Computed values

amorphous In-Zn oxide (In:Zn = 1:2), O atom (bonded to 2 In and 2 Zn at 1.95 to 2.61 Å), defect-free, quenched sample 6 by LAK on r2SCAN geometries (remark: such values missed their lab check; a learned potential made the glass) => quadrupole coupling C_Q of ¹⁷O 1.61 MHz
clean Mo(110), band of the antisymmetric C-H stretch of CH3 bonded to Al and Mo (one mode per cell) at the reacting site after the step AlHMe2 → AlMe2* + H*, 1.1 nm² cell by PBEsol (remark: not checked against measurements; the product may have lower forms) => infrared intensity (per cell, field normal to the surface) 0.0 km/mol
Si(OEt)4 adsorbed on hydroxylated wurtzite ZnO(0001), with 5.6 bridging OH per nm², coverage 0.92 per nm², intact by r2SCAN+rVV10 (remark: not checked against measurements; the slab has an unscreened polarization field; a bond of the surface opens) => adsorption energy (negative if bound) -2.20 eV
otherwise bare GaSb(110), reaction PHC(CH3)3* → PH* + H* + CH2C(CH3)2(g) (β-hydride elimination; the group's β H atom goes to a surface Sb atom that is three or more bonds from its site) at two bonded surface atoms (Ga-PHC(CH3)3 and Sb-H), 1.58 nm² cell by rev-vdW-DF2//r2SCAN+rVV10 (remark: not checked against measurements; a lower path may exist) => activation barrier (from the start of the path) 2.65 eV, reverse barrier (from the adsorbed products) 0.18 eV, overall barrier (largest rise from any state to a later one, desorption included) 2.75 eV